Computed values

O on N's site in a stack of amorphous HfO2 between TiN(001) electrodes with 5.2 more O per nm², at interface 1 in the electrode's terminating plane, bound to 1 Hf + 5 Ti, defect density 8.6×10¹³ per cm² by LAK (remark: one site in one model; only its sign was checked against measurements) -> electron Schottky barrier shift (positive if the effective work function rises) -0.09 eV